At the r2SCAN+U level, Rb₂NaNpO₄ [P2/m, #10] shows a calculated bandgap energy of 1.92 eV. According to r2SCAN+rVV10, Rb6CaBr8 [R-3] has a calculated bandgap energy of 4.72 eV.